Task: estimate the r2SCAN result for In substituting for Hf near the a-HfO$_2$/a-InGa$_3$Zn$_2$O$_8$ interface (0.4 Å from interface 1 in a-HfO$_2$, coordinated by 6 O) (remark: one site in one model; involves a charge at which the stack's own anions bond to each other; not converged with the cell's size; the same calculation in HSE06 missed its lab check).
Answer: E(+1/-1) − E$_V$, with E$_V$ of amorphous InGa$_3$Zn$_2$O$_8$ 0.85 eV